First-principles data

ScZr2N3 in P-3m1, (10-10) surface, 11.1 Å film by DFT-r2SCAN => mean distance to the nearest neighbour 2.148 Å, distance between the film's outermost nuclei 9.934 Å, shortest distance between two atoms 1.963 Å
ordered AlAs0.5Sb0.5(010) slab in Amm2, 8.1 Å slab by DFT-PBEsol => mean distance to the nearest neighbour 2.584 Å, distance between the film's outermost nuclei 6.281 Å, shortest distance between two atoms 2.456 Å
MgHf5Ir6 in Immm, (001) surface, 13.0 Å film by DFT-r2SCAN => mean distance to the nearest neighbour 2.741 Å, distance between the film's outermost nuclei 11.45 Å, shortest distance between two atoms 2.630 Å
ordered Zr0.5Ti0.5MoC2(010) slab in C2/m, 6.2 Å slab by DFT-r2SCAN => mean distance to the nearest neighbour 2.038 Å, distance between the film's outermost nuclei 4.726 Å, shortest distance between two atoms 1.949 Å
Zr2Sb in I4/mmm, (100) surface, 8.2 Å film by DFT-r2SCAN => mean distance to the nearest neighbour 2.937 Å, distance between the film's outermost nuclei 6.721 Å, shortest distance between two atoms 2.882 Å
Ti4Co3Pd(11-20) slab in R-3m, 10.6 Å slab by DFT-PBEsol => mean distance to the nearest neighbour 2.448 Å, distance between the film's outermost nuclei 8.581 Å, shortest distance between two atoms 2.299 Å
Ti3Zn2N(001) slab in P4132, 6.8 Å slab by DFT-r2SCAN => mean distance to the nearest neighbour 2.147 Å, distance between the film's outermost nuclei 6.111 Å, shortest distance between two atoms 1.832 Å
Hf3Pt2PdZnIn2(010) slab in Amm2, 12.9 Å slab by DFT-r2SCAN => mean distance to the nearest neighbour 2.674 Å, distance between the film's outermost nuclei 10.91 Å, shortest distance between two atoms 2.576 Å